First-principles data

formula  space group  method  specific surface energy of the easiest face in its most favourable termination [J/m^2]  work function Φ for the most stable facet and termination [eV]
FeCo7  #225  r2SCAN+rVV10  2.72  5.16